{"formula": "amorphous 1:2:1 indium-gallium-zinc oxide", "case": "O atom (bonded to 1 In, 1 Ga and 1 Zn; 2.75 Å from the defect) at interstitial H (charge +1; as a hydroxyl; nearest metals Zn at 2.4 Å, Ga at 2.4 Å, In at 2.4 Å, Ga at 2.8 Å and In at 2.8 Å)", "xc": "DFT-r2SCAN", "remark": "not checked against measurements; a learned potential made the glass; without the cell's charged background, about 0.2 eV higher per unit of positive charge; with the core hole its sign may differ", "initial-state chemical shift of the O 1s binding energy from its mean in the defect-free film [eV]": -0.33, "O 1s BE shift (initial state only, same atom, defective minus pristine) [eV]": 0.05}
{"formula": "silicon", "case": "Tc interstitial defect, charge state 0, S = 1/2, approximately D2d symmetry", "xc": "PBEsol on HSE06 geometries", "remark": "not a gapped ground state in this method; sensitive to the k-mesh", "total spin population on the Si atoms [electrons]": 0.73, "total spin population on the Tc atoms [electrons]": 0.27}
{"formula": "bare Ru(0001) surface", "case": "(benzene)(1,3-cyclohexadiene)ruthenium adsorbed on a full inhibitor layer of aniline (bound by aniline → C6H6N* + ½ H2; 1.9 per nm²), less one molecule per cell,, simulation cell cross-section 1.57 nm²", "xc": "r²SCAN+rVV10", "remark": "not checked against measurements", "energy of molecular adsorption, with negative values meaning bound [eV]": -2.90}
{"formula": "bare RuAl(110)", "case": "surface Ru atom (bonded to 6 Al and 4 Ru, and to C and Al of the adsorbate; 0.2 Å above the adsorbate-free surface's top heavy atom) beside reacted AlHMe2 (split into C2H6Al (on Ru) and H (on Ru)), coverage 1.00 per nm²", "xc": "PBEsol ΔSCF on r²SCAN+rVV10 geometries", "remark": "its lab check passed, but had no case like this; its calibration, in a metal, may not carry over; other products may be lower", "Fermi-referenced Ru 3d5/2 XPS binding energy calibrated to a single measured peak [eV]": 278.92}
{"formula": "the gas-phase dissociation ZnCl2(py) → ZnCl(py) + Cl", "case": "py: pyridine", "xc": "ωB97M-V//ωB97X-D3(BJ)", "remark": "not checked against measurements", "0 K bond dissociation energy [eV]": 4.78}
{"formula": "La-doped β-Ga2O3 (C2/m, 8.33% of Ga sites substituted, 3.2×10²¹ cm⁻³)", "case": "periodic array of neutral dopants, site beside 6 O, at the undoped r2SCAN lattice", "xc": "DFT-r2SCAN", "remark": "not checked against measurements", "⟨Δa/a⟩ expected on full cell relaxation [%]": 1.850, "lattice strain along a if the cell were freed [%]": 1.238, "lattice strain along b if the cell were freed [%]": 2.880, "lattice strain normal to a and b if the cell were freed [%]": 1.432, "dopant-induced linear strain normalized to dopant density [Å^3]": 5.83, "theoretical ΔEg from dopant-induced strain only [eV]": -0.445}
{"formula": "an adatom of Hf on free-standing monolayer 1T-HfSe2", "xc": "r²SCAN+rVV10 with spin–orbit coupling", "remark": "depends on the cell's size; such values missed their lab check", "trap level Et − Ev (-/2-) [eV]": 1.06, "trap depth Ec − Et (-/2-) [eV]": -0.28, "(-1/-2) transition level referenced to vacuum [eV]": -4.65}
{"formula": "Cr⁺ + PF3⁻ ion-pair channel in electron collisions with gas-phase Cr(PF3)", "xc": "r²SCAN-D4//ωB97X-D3(BJ)", "remark": "not checked against measurements", "0 K thermochemical threshold energy [eV]": 7.74}
{"formula": "*BHBr → *BH + *Br over Mo(321)", "xc": "rev-vdW-DF2", "remark": "not checked against measurements", "reaction energy with each species adsorbed separately [eV]": -1.68}
{"formula": "amorphous InGaZnO4 (cooled at 270 K/ps)", "case": "O atom (bonded to 2 In and 1 Zn at 2.01 to 2.05 Å), defect-free, quenched sample 5", "xc": "LAK on r²SCAN geometries", "remark": "such values missed their lab check; a learned potential made the glass; the sign means little, as η is near 1", "NQCC C_Q for ¹⁷O [MHz]": -3.77}
{"formula": "PH3 adsorbed on a free monolayer of MoS2", "case": "coverage 0.72 per nm², intact", "xc": "RPA@PBEsol//r²SCAN+rVV10", "remark": "not checked against measurements", "adsorbate binding energy Eb (more negative = stronger binding) [eV]": -0.14}
{"formula": "monoclinic HfO2", "sg": "P21/c", "case": "interstitial Hf, charge +3, spin 1/2, about C1 symmetry, nucleus: O with 4 Hf at 2.02 to 2.23 Å, 2.02 Å from the atom with the most spin", "xc": "r²SCAN on HSE06 geometries", "remark": "in a test radical the isotropic part was over 25% off the all-electron value", "isotropic part of the ¹⁷O hyperfine tensor [MHz]": -3.57, "¹⁷O axial hyperfine parameter b with A∥ = a + 2b [MHz]": -3.77}
{"formula": "gas-phase dissociative electron attachment e⁻ + 4-CF3C6H4NH2 → C7H5F3N⁻ (SMILES [NH]c1ccc(C(F)(F)F)cc1) + H", "case": "parent molecule: 4-(trifluoromethyl)aniline", "xc": "r²SCAN-D4//ωB97X-D3(BJ)", "remark": "not checked against measurements", "0 K thermochemical threshold energy [eV]": 1.64}
{"formula": "hydrolysis of the Ge–Cl bond of Ge(OH)3-Cl in water", "case": "competing associative path, not the lowest found, 3 extra explicit waters, pure water", "xc": "PBE0-D3(BJ)/SMD//B3LYP-D4", "remark": "this method missed its lab check", "maximum Gibbs energy rise from the reactants or any minimum to a later transition state at 25 °C [kJ/mol]": 26.6}
{"formula": "anatase TiO2 with 2 N for O and 1 O vacancy in 16 formula units", "case": "lowest arrangement found, stress-free, space group Pm", "xc": "r²SCAN+rVV10", "remark": "not checked against measurements", "avg. bond distance for Ti [Å]": 1.937, "shortest bond distance involving titanium [Å]": 1.802, "Ti-site ECoN": 5.7, "maximum displacement of titanium atoms from their ideal sites [Å]": 0.25, "maximum displacement of oxygen atoms from their ideal sites [Å]": 1.80, "maximum displacement of nitrogen atoms from their ideal sites [Å]": 0.24}
{"formula": "pseudomorphic Al film on Nb(100)", "xc": "rev-vdW-DF2", "remark": "the same calculation in r2SCAN+rVV10 missed its lab check on wetting", "energy cost per film atom of growing monolayer 1 from strain-free bulk metal (negative when wetting is favoured) [eV]": -1.24, "per-atom energy of added monolayer 2 with the unstrained bulk metal as zero [eV]": 0.19, "per-atom energy of added monolayer 3 with the unstrained bulk metal as zero [eV]": -0.11, "formation energy of the first monolayer per unit area, from the bulk metal and the bare substrate [J m⁻²]": -1.83, "per-atom atomization energy of the first adsorbed monolayer, to free atoms and the bare substrate [eV]": 4.58, "energy per atom for the first ML to go subsurface, under the outermost substrate layer [eV]": 1.21}